Simulation summary

r²SCAN with half a core hole gives an O atom (neighbours Ga at 1.77 Å (which has 4 O), Ga at 1.86 Å (4 O), In at 2.10 Å (5 O); 3.3 Å from the defect) at an O vacancy (charge +2; the missing O was bonded to 1 In and 2 Ga; nearest metals Ga at 2.1 Å, In at 2.2 Å, Ga at 2.4 Å, Zn at 3.0 Å and Ga at 3.0 Å) in amorphous InGaZnO4 quenched at 270 K/ps (1 eV broadening, energy scale calibrated to ZnO's measured peak) (remark: such values missed their lab check; a learned potential made the glass; includes a lasting rearrangement of the glass) an O K-edge absorption onset at a cross section of 0.25 Mb of 532.87 eV, a center of mass of the O K-edge XAS spectrum between 528 and 548 eV of 539.33 eV, an O K-edge XAS peak position (1st of 3 peaks) of 535.3 eV, a position of the 2nd of 3 oxygen K-edge absorption peaks of 537.7 eV and a hν at O K-edge XAS peak 3 of 3 of 546.8 eV.